Q: What does HSE06-D3(BJ)//r2SCAN+rVV10 with a CCSD(T) cluster correction give for the reaction BH2* + H* → BH* + H2(g) (elimination from an adsorbed fragment; the group's H leaves with the other site's H, and its B atom bonds to that site) at two bonded surface atoms (Si-BH2 and Si-H) on otherwise H-covered Si(110) (1.25 nm² cell) (remark: not checked against measurements; an unconfirmed saddle)?
A: The barrier height ΔE‡ is 2.19 eV and the reverse activation energy relative to the adsorbed products is 0.17 eV.

Task: estimate the ωB97M-V//r2SCAN+rVV10 result for the reaction N-H* + IMe → N* and (IMe·H)* (IMe = 1,3-dimethylimidazol-2-ylidene) on amorphous Si3N4 with 4.3 NH2 and 4.3 NH per nm² (1.16 nm² cell) (remark: r2SCAN+rVV10 missed its lab check on barriers; its edge-sharing tetrahedra may be unusually reactive; one patch of a glass that a learned potential made; the slab has a lower form).
Answer: E_a from the adsorbed state 0.63 eV and TS energy relative to separated reactants -0.38 eV

Q: What does ωB97M-V//r2SCAN+rVV10 with a CCSD(T) cluster correction give for the etch step (*O)SiF3 + HF(g) → *OH + SiF4(g) (HF breaking the last Si-O back bond; once the site has reacted with 1 HF) on a-SiO2, surface OH number density = 4.1 per nm² (1.45 nm² cell, Si site starting with 1.56, 1.57 and 1.57 Å bonds to F and one 1.59 Å bond to O) (remark: r2SCAN+rVV10 missed its lab check on barriers; one patch of a glass that a learned potential made; one site of one small amorphous model; the saddle covers only part of the step; the surface is metastable, as it has a lower form)?
A: The intrinsic activation energy (relative to the adsorbed reactant) is 1.60 eV, the TS energy relative to separated reactants is 0.93 eV and the reverse activation energy from the adsorbed products is 1.28 eV.

Task: estimate the ωB97M-V//r2SCAN+rVV10 result for the reaction O-H* + HfCp2Cl2 → O-Hf(C5H5)2Cl* + HCl (HfCp2Cl2 = dichlorobis(cyclopentadienyl)hafnium) on non-crystalline HfO2 with 6.7 surface OH groups per square nanometer (1.19 nm² of surface per supercell) (remark: r2SCAN+rVV10 missed its lab check on barriers; one patch of a glass that a learned potential made).
Answer: E_a from the adsorbed state 0.90 eV and TS energy relative to separated reactants -0.62 eV

Q: What does rev-vdW-DF2//r2SCAN+rVV10 give for the reaction PhPO3H2 → C6H6O3P* + H* (by O-H scission; PhPO3H2 = phenylphosphonic acid) on non-crystalline Al2O3 with 7.2 surface OH groups per square nanometer (1.11 nm² of surface per supercell) (remark: r2SCAN+rVV10 missed its lab check on barriers; a lower path may exist; includes a surface proton's move; one patch of a glass that a learned potential made; other bonds change too; the slab has a lower form)?
A: The E_a from the adsorbed state is 0.86 eV.

Q: What does rev-vdW-DF2//r2SCAN+rVV10 give for the reaction BH* → B* + H* (decomposition of an adsorbed fragment; the group's H moves to a surface Si atom that is two bonds from its site) bridging the two atoms of one dimer (Si and Si) on otherwise bare Si0.5Ge0.5(001)-2×1 surface, biaxially strained by −2.0% to match the in-plane lattice of Si (slab model with a 2.36 nm² lateral cell) (remark: r2SCAN+rVV10 missed its lab check on barriers; one random arrangement of the alloy)?
A: The E_act is 1.55 eV and the reverse barrier is 0.95 eV.

Task: estimate the r2SCAN+rVV10 result for the reaction O-H* + CoCp2 → O-Co(C5H5)* + CpH (CoCp2 = bis(cyclopentadienyl)cobalt) on Cu2O(100) surface bearing 5.6 bridging OH groups per nm², representing the native oxide of copper (1.43 nm² of surface per supercell) (remark: this method missed its lab check on barriers; a spin crossing wasn't calculated).
Answer: E_a from the adsorbed state 1.18 eV and TS energy relative to separated reactants 0.39 eV

Q: What does RPBE//r2SCAN+rVV10 give for the reaction Ru(chd)(CO)3 → C9H7O3Ru* + H* (by C-H scission, on the surface's metal atoms; Ru(chd)(CO)3 = tricarbonyl(1,3-cyclohexadiene)ruthenium) on bare (100) face of TiN (1.16 nm² of surface per supercell) (remark: r2SCAN+rVV10 missed its lab check on barriers; a higher saddle may lie on the way)?
A: The E_a from the adsorbed state is 1.22 eV and the TS energy relative to separated reactants is 1.90 eV.

Task: estimate the ωB97M-V//r2SCAN+rVV10 result for the reaction H2S(g) → SH* + H* (dissociative adsorption; SH goes to the In atom and H to the P atom) at the two atoms of one dimer (bare In and bare P) on clean InP(001)-2×4 with mixed dimers (2.77 nm² cell) (remark: r2SCAN+rVV10 missed its lab check on barriers).
Answer: activation barrier from the adsorbed state 0.57 eV, transition state energy with respect to the isolated reactants 0.06 eV and reverse barrier 1.24 eV